Calculated properties

formula, space group, system, functional, remark, result
gaseous CoI(CO)3, -, -, ωB97M-V//ωB97X-D3(BJ), -, spin multiplicity of the ground state 3
NiSi2, Fm-3m, "Al on Si's site, rich limits set by the pure elements or spontaneous vacancies, ignoring other compounds", r²SCAN, not checked against measurements, "solution energy of Al under Ni-rich conditions, relative to bulk Al -1.10 eV; solution energy of Al under Si-rich conditions, relative to bulk Al -0.93 eV"
interfacial diffusion of Cl at the Mo(110)/TaN(0001) coincidence interface with Ta-terminated WC-type TaN, -, "15:14 supercell match, relative rotation 0.4°, with the strain (1.4% and -0.7%) applied to TaN", GGA-PBEsol, the same calculation in r2SCAN missed its lab check; an idealized interface, Em^[-111] (Cl interstitial/interstitialcy) 2.61 eV; Em^[1-12] (Cl interstitial/interstitialcy) 2.46 eV
zinc-blende SiGe, F-43m, "W on Si's site, an ordered alloy, charge 0, spin 1, about Td symmetry, nucleus: Si with 4 Ge at 2.40 Å, 3.95 Å from the atom with the most spin, mean of 12 alike", HSE06, -, N↑ − N↓ in the atom's Voronoi cell 0.015 electrons; PAW-sphere s spin population of the atom 0.004 electrons; net p-electron spin within the atom's projector augmented-wave sphere 0.006 electrons
wurtzite ZnO, P63mc, "vanadium (V, which isn't a vacancy) on Zn's site, in its lowest form at each charge", HSE06, not checked against measurements, "formation energy change ΔE_form at the VBM for defect charge +1 and a -1.5% hydrostatic change in cell volume 35 meV; formation energy change ΔE_form at the VBM for defect charge +1 and a +1.5% hydrostatic change in cell volume -34 meV; E_form(ε_biax = -2%) − E_form(ε_biax = 0), (001) plane, q = +1, EF = EV 94 meV; E_form(ε_biax = +2%) − E_form(ε_biax = 0), (001) plane, q = +1, EF = EV -105 meV; E_form(ε = -1%) − E_form(ε = 0), uniaxial σ ∥ [100], q = +1, EF = EV, lowest-energy orientation 31 meV; E_form(ε = +1%) − E_form(ε = 0), uniaxial σ ∥ [100], q = +1, EF = EV, lowest-energy orientation 2 meV"
3C-SiC, F-43m, "B on C's site next to B on Si's site, 3C polytype, charge -1, spin 1/2, about C3v symmetry, nucleus: Si with 4 C at 1.89 to 1.90 Å, 4.66 Å from the atom with the most spin, mean of 3 alike", DD-PBE0 on HSE06 geometries, -, N↑ − N↓ in the atom's Voronoi cell 0.020 electrons
abstraction reaction SiH(CH3)3 + Cl → SiH(CH2)(CH3)2 + HCl in the gas phase, -, -, transition-state theory with Eckart tunneling on CCSD(T)//ωB97X-D3(BJ), this method's rates of abstraction were about tenfold off measurements, decadic logarithm of the reaction rate constant in cm³ per molecule per second at 100 °C in the high-pressure limit -11.1; decadic logarithm of the reaction rate constant in cm³ per molecule per second at 200 °C in the high-pressure limit -11.2; decadic logarithm of the reaction rate constant in cm³ per molecule per second at 300 °C in the high-pressure limit -11.2; decadic logarithm of the reaction rate constant in cm³ per molecule per second at 400 °C in the high-pressure limit -11.2
diffusion of the pair of substitutional Ag and a vacancy on Al sites along the Σ5 (310)[001] symmetric tilt grain boundary in L12 Al3Sc, -, -, r²SCAN, not checked against measurements, "migration barrier Em, [001] direction 1.20 eV; migration barrier Em, [1-30] direction 2.55 eV; lowest-direction migration energy relative to bulk 0.09 eV; migration barrier in the easiest direction minus the bulk's, plus the segregation energy -1.45 eV"
uncovered (111) face of aluminum, -, "Si atom (in Cl3Si; bonded to 3 Cl, and to Al of the surface) of the adsorbed product of the step SiCl4 → SiCl3* + Cl*, adsorbed at a surface density of 0.91 × 10¹⁴ per cm²", RPBE ΔSCF on r2SCAN+rVV10 geometries, "its lab check passed, but had no case like this; the product may have lower forms", "Si 2p3/2 BE (vs. EF, one-point calibration to experiment) 101.46 eV"
Mo(N(CH3)2)4 adsorbed on Mo(110) precovered with 9.1 CO per nm², -, 1.75 nm² cell, optB88-vdW//rev-vdW-DF2, the same calculation in rev-vdW-DF2 missed its lab check on clean surfaces, energy of adsorption (negative = exothermic) -3.03 eV
fluorinated (-111) facet of m-HfO2 carrying 18.3 F per nm², -, "one impact of a neutral 50 eV Ar atom, incident along the normal, on a line that passes 1.88 Å from F 1.8 Å above the top and 1.18 Å from F 1.2 Å above the top, slab at 0 K", r2SCAN+rVV10 on r2SCAN geometries, "not checked against measurements; one trajectory, not a mean", "net energy change of the relaxed slab plus any departed species at rest, relative to the pristine slab and the free projectile 6.76 eV"
amorphous In-Ga oxide (In:Ga = 2:1), -, "In atom (bonded to 6 O; to 5 O without the defect; 3.80 Å from the defect) at an O vacancy holding one H (charge +1; as H on metal; the missing O was bonded to 2 In and 2 Ga; nearest metals In at 1.9 Å, Ga at 2.0 Å, In at 2.1 Å, Ga at 2.9 Å and Ga at 3.6 Å)", LAK on r2SCAN geometries, "such values missed their lab check, which had only other elements; a learned potential made the glass; includes a lasting rearrangement of the glass", ¹¹⁵In quadrupolar coupling constant C_Q 45 MHz
"initially bare tetragonal SrTiO3(001), SrO-ended, after adsorbing 7.4 HCl per nm²", -, "removal of one surface atom as SrCl2(g), 1.21 nm² cell", rev-vdW-DF2//r2SCAN+rVV10, "not checked against measurements; a rebuilt layer, which a real surface needn't reach; an upper bound", "E_rem, lowest value among the sites found, any ligands sourced from the surface 3.52 eV"
step RhCl3* + B* → RhCl2* + BCl* on Rh(111) with a preadsorbed B coverage of 23.8 nm⁻², -, surface cell area 1.01 nm², optB88-vdW//rev-vdW-DF2, "the same calculation in rev-vdW-DF2 missed its lab check on clean surfaces' barriers; the surface itself rearranges; the layer rearranges into a lower form than its reference; an adsorbed state may be short-lived; it may split as it lands; the layer has a lower arrangement that the search missed; the barrier may be too high, as the path starts above the reactants' lowest state", barrier height from the separately adsorbed reactants 1.41 eV
Ta2N, "P-3m1, no. 164", "unsupported Ø 0.79 nm nanowire with [0001] axial orientation, made, wire stoichiometry Ta12N6, 18 atoms in the 1D unit cell", r²SCAN, "this method missed its lab check on elements' work functions; magnetic here, unlike the bulk, perhaps spuriously", electron work function 3.74 eV
180°-rotated stack of CdI2-type monolayer ZnBr2 on monolayer HfSe2 with AbC AcB registry, -, "stacking written from the bottom layer up, anion sites capitalized, lattice mismatch fully accommodated by strain", r2SCAN+rVV10, not checked against measurements, calculated bandgap 0.91 eV
gaseous MgCpPh⁻, -, "doublet, anion of: (cyclopentadienyl)(phenyl)magnesium", ωB97X-D3(BJ), -, Mg Hirshfeld charge 0.13 e; Hirshfeld (stockholder) charge of coordinated cyclopentadienyl -0.55 e; Hirshfeld charge of the Ph ligand -0.58 e; Hirshfeld atomic spin population of magnesium 0.70; total Hirshfeld spin population of the C5H5 fragment 0.16; Hirshfeld spin density on the phenyl group 0.15
bulk GaP (F-43m) in which 1.56% of the gallium sites are occupied by beryllium (impurity density 3.9×10²⁰ cm⁻³), -, "periodic neutral impurities, r2SCAN lattice of the undoped host, spin-orbit coupling neglected", TASK on r2SCAN geometries, not checked against measurements, "M_rms·V_cell for dopant scattering of holes (q = 0.50 Å⁻¹, states 0.20 eV from Ev) 21 eV Å³"
gaseous BCl2(OSiMe3), -, name: dichloro(trimethylsiloxy)borane, binary-encounter-Bethe (BEB) theory on Hartree-Fock orbitals with an ωB97M-V threshold, this method missed its lab check, maximum total electron ionization cross section σ_max 20.1 Å²
molybdenite (MoS2), "P63/mmc, no. 194", "P_S-Vac_Mo, 2H polytype, at the measured lattice, charge -3, atom: P with 3 S at 2.08 to 2.60 Å and 2 Mo at 2.47 Å, part of the defect", r²SCAN, -, ground-state partial charge on phosphorus from Bader analysis 0.23 e
adsorbed Si3H8 reacting with adsorbed F to give adsorbed SiH3SiH2SiH2 plus adsorbed HF on the Si-terminated (10-12) surface of NbSi2 precovered with 16.3 F per nm², -, surface cell area 1.53 nm², harmonic transition-state theory on r2SCAN+rVV10//rev-vdW-DF2, "the same calculation in rev-vdW-DF2 missed its lab check on clean surfaces' barriers; the surface itself rearranges; the layer rearranges into a lower form than its reference; it may split as it lands; the layer rearranges into a higher form than its reference, and a lower one may exist; the layer has a lower arrangement that the search missed; may include a further rebuilding of the surface", "log10 of the forward rate constant in s⁻¹ at 200 °C, per site at unit coverages -7.0; log10 of the forward rate constant in s⁻¹ at 300 °C, per site at unit coverages -3.7; log10 of the forward rate constant in s⁻¹ at 400 °C, per site at unit coverages -1.4"
InP, F-43m, "ordered alloy with Sn on 1 of 8 In sites, neutral In7SnP8 cell of symmetry F-43m, in shear on (111) along [11-2], other stresses relaxed", r²SCAN, -, relative volume change at 42% shear strain -8.3 %; relative volume change at 45.5% shear strain -9.5 %; relative volume change at 47.2% shear strain -10.2 %; relative volume change at 49% shear strain -11.0 %
ZrSi2, "Cmcm, no. 63", "Sb diffusing by the vacancy mechanism, Si-site substitution with a V_Si partner, c < a < b setting, rich conditions bounded by elemental references or zero vacancy formation energy, other phases neglected", r²SCAN, this method missed its lab check; diffusion in real samples may be far faster, Q with thermal equilibrium vacancies (Zr-rich limit) 0.84 eV; Q with thermal equilibrium vacancies (Si-rich limit) 1.63 eV
rutile TiO2, "P42/mnm, no. 136", "Mg_Ti-Mg_Ti, charge -1, spin 1/2, about C1 symmetry, nucleus: Mg with 6 O at 1.98 to 2.25 Å, part of the defect, 2.96 Å from the atom with the most spin", r2SCAN on HSE06 geometries, this charge is never the stable one; the isotropic part lacks core polarization, ²⁵Mg Fermi contact term a_iso -0.53 MHz; anisotropic ²⁵Mg hyperfine coupling constant b (A∥ = a + 2b) -0.51 MHz
"unsaturated bond on a Ga atom bonded to three N atoms, close to the interface of SiO2 on the polar faces of Al0.25Ga0.75N", -, "0.6 Å into the Al0.25Ga0.75N from interface 1, the metal face, (0001), of Al0.25Ga0.75N against SiO2, total charge 0, reaction: among the atoms of Ga-H + H′2, a step that breaks Ga-H and H-H and forms Ga-O and H-H", HISS + transition-state theory with a kT/h prefactor, one path at one site in one model; a more direct path may be much lower; the H2 is bound to the site; the products have a lower arrangement; not checked against measurements, log10 of the ZPE-corrected reverse rate constant in s⁻¹ at 125 °C 10.6; log10 of the ZPE-corrected reverse rate constant in s⁻¹ at 400 °C 11.8
"bare θ-TaN(0001), ending in Ta", -, "O atom (bonded to 3 Ta of the surface; one of 4 alike) of reacted RuO4 (split into Ru (on Ta) and 4 × O (on Ta)), coverage 1.12 per nm²", r2SCAN+rVV10, "the surface is metastable, as it has a lower form; other products may be lower", shortest O–Ta bond length to the surface 2.03 Å; largest O(adsorbate)–Ta(surface) bond distance 2.06 Å; vertical offset Δz from the highest non-H atom of the pre-adsorption surface 1.2 Å
a-In–Ga–Zn–O with cation ratio In:Ga:Zn = 3:1:2, -, "In atom (neighbours O at 2.12, 2.12, 2.15 and 2.29 Å; H at 2.05 Å; nearest metal Zn at 3.21 Å; 2.05 Å from the defect) at an O vacancy with one H 2.2 Å away (charge 0; as H on metal; the missing O was bonded to 2 In and 1 Ga; the metals nearest to the vacant site are Ga at 1.7 Å, In at 2.0 Å, In at 2.4 Å, Ga at 3.4 Å and Zn at 3.5 Å)", LAK on r2SCAN geometries, a learned potential made the glass; this form is never the stable one in HSE06, integrated s spin density within the atom's PAW sphere 0.006 electrons; α minus β p-electron population in the atom's PAW sphere 0.013 electrons; spin-up minus spin-down d occupation in the atom's PAW sphere 0.007 electrons
protolytic elimination of CH4 from Sn(CH3)2F2 + HF to form Sn(CH3)F3 in the gas phase, -, -, ωB97X-D3(BJ), -, new Sn–F bond length in the first product 1.90 Å; MBO(Sn–F) for the new bond in the first product 0.85; Hirshfeld atomic charge of tin in product 1 0.82 e; new H–C bond length in the second product 1.10 Å; Mayer bond order (MBO) of the newly formed H–C bond in the second product 1.00
bixbyite Y2O3, -, "Vac_O-Vac_Y, charge -2, spin 1/2, on the Y site with 6 O at a mean 2.28 Å, about C1 symmetry, nucleus: Y with 5 O at 2.11 to 2.34 Å, 3.7 Å from the atom with the most spin", DD-PBE0 on HSE06 geometries, -, N↑ − N↓ in the atom's Voronoi cell 0.135 electrons
carbon interstitial close to the amorphous Al2O3/amorphous InGaZn4O7 interface, -, "1.8 Å inward from interface 1 in amorphous InGaZn4O7, bonded to 3 O at q = +4 and to 1 O + 2 Zn at q = 0", TASK, one site in one model; one charge is only metastable; the glass itself may hold the carrier; not converged with the cell's size; its depth differs with its charge; the same calculation in HSE06 missed its lab check, "Et − Ev (+4/+3), a-InGaZn4O7 2.47 eV; Et − Ev (+2/+1), a-InGaZn4O7 2.94 eV; Et − Ev (+2/0), a-InGaZn4O7 2.59 eV"
α-cristobalite SiO2 (101) with silanol number αOH = 4.9 nm⁻² (single silanols), -, "Sb atom (in I2Sb; bonded to 2 I, and to O of the surface) of the adsorbed product of the step O-H* + SbI3 → O-SbI2* + HI, adsorbed at a surface density of 0.61 × 10¹⁴ per cm²", r2SCAN on r2SCAN+rVV10 geometries, "the product may have lower forms; less sure, as electrons probably drifted into a level that the hole pulls down", Bader charge of Sb with the core hole (hole charge included) 1.55 e; increase in the adsorbate's Bader electron population with the core hole (an overestimate of the charge transfer) 0.23
amorphous In-Ga-O with In:Ga = 3:1, -, "Ga atom (bonded to 5 O; 2.55 Å from the defect) at interstitial H (charge -1; as a hydroxyl; nearest metals In at 2.4 Å, Ga at 2.6 Å, In at 2.6 Å, In at 2.7 Å and In at 2.8 Å)", r²SCAN, "such values missed their lab check; a learned potential made the glass; it may ionize in a larger cell; metals trap two of the electrons, and in HSE06 such forms are almost never as stable as charge +1", C_Q(⁷¹Ga) 12.7 MHz; quadrupolar asymmetry parameter ηQ 0.80